DFT results

crystal  symmetry  system  measured  functional  computed band gap [eV]
Sr₃AsSb  Pm3̄m, cubic  at 2 GPa  -  GW (G0W0@PBE)  0.8
RuMoP  P-62m  on the lattice of ZrMoP  unstrained RuMoP (Co2P type, Pnma): band gap 0 eV (a metal, no gap)  GGA-PBE  0.0